{"formula": "third intermediate in the aqueous cleavage of the Si-O bond of SiF3-OSi(OH)3 (a cluster model of SiO2) by two HF", "case": "3 further explicit waters, etchant at 1 mol/L, its parts already together, associative path; at this point: adduct", "xc": "ωB97M-V/SMD//B3LYP-D4", "Wiberg bond order (WBO) of the silicon–oxygen bond to the leaving group": 0.35, "IAO net charge q(Si) of the central atom [e]": 2.02, "leaving O atom charge (IAO) [e]": -0.84}
{"formula": "InGaZnO4 (IGZO)", "sg": "P2/m", "case": "O self-interstitial neighboring an O self-interstitial, Ga and Zn ordered in rows, charge -2, on the O site with 2 Ga at 1.89 to 1.90 Å and 2 Zn at 1.99 to 2.34 Å, atom: Zn with 6 O at 1.98 to 2.48 Å, 2.1 Å from the defect", "xc": "r2SCAN ΔSCF", "remark": "such values missed their lab check, which had only other elements", "Zn 2p core-level shift relative to the perfect crystal [eV]": -0.91, "initial-state term of ΔE_B(Zn 2p) (defective minus perfect crystal) [eV]": -0.97, "final-state term of the Zn 2p CLS (referenced to the defect-free bulk) [eV]": 0.06}
{"formula": "reaction TiI* → Ti* + I* on Si/Ti-terminated C54-TiSi2(131) (axes a < b < c)", "xc": "optB88-vdW//rev-vdW-DF2", "remark": "the same calculation in rev-vdW-DF2 missed its lab check", "transition-state energy relative to the adsorbed reactant [eV]": 0.68}
{"formula": "alpha-gallium(III) oxide", "sg": "R-3c", "case": "interstitial K, optimal growth conditions for doping, K at -1.53 eV on a chemical-potential scale where the pure element is 0", "xc": "r2SCAN with HSE06 band edges", "remark": "a lower state may be missing; not checked against measurements", "energy of formation for net charge +1 with the electron chemical potential at the VBM [eV]": 4.22, "E_form (E_F at midgap) [eV]": 6.54}